1. gaseous CF3CH2CF2: ωB97M-V//ωB97X-D3(BJ) (remark: not checked against measurements) adiabatic electron affinity 1.41 eV
2. gaseous BFBr2, name: dibromofluoroborane: B2GP-PLYP-D3(BJ)//ωB97X-D3(BJ) (remark: not checked against measurements) adiabatic electron affinity 0.47 eV, VDE (anion) 1.93 eV
3. gaseous NO2, name: nitrogen dioxide: PBE0-D3(BJ)//ωB97X-D3(BJ) (remark: this method's mean absolute error is over its lab check's limit) adiabatic electron affinity 2.02 eV
4. gaseous SnH2Et2, name: diethyldihydridotin: CCSD(T)//ωB97X-D3(BJ) (remark: not checked against measurements; the ion is at best metastable) adiabatic electron affinity -0.65 eV, VDE (anion) 0.83 eV
5. gaseous Ta(NtBu)H2, name: (tert-butylimido)dihydridotantalum: CCSD(T)//ωB97X-D3(BJ) (remark: not checked against measurements; a ground state's spin is unsure) adiabatic electron affinity 0.84 eV, VDE (anion) 1.08 eV
6. gaseous SiF3I, name: trifluoroiodosilane: r²SCAN-D4//ωB97X-D3(BJ) (remark: not checked against measurements) adiabatic electron affinity 0.89 eV, VDE (anion) 2.71 eV
7. gaseous HfCp(OH)3, name: (cyclopentadienyl)trihydroxohafnium: ωB97M-V//ωB97X-D3(BJ) (remark: not checked against measurements; the ion is at best metastable) adiabatic electron affinity -0.81 eV, VDE (anion) 1.04 eV
8. gaseous ZnCl(py), name: chloro(pyridine)zinc: ωB97M-V//ωB97X-D3(BJ) (remark: not checked against measurements) EA_ad (anion is a loosely bound fragment complex) 1.82 eV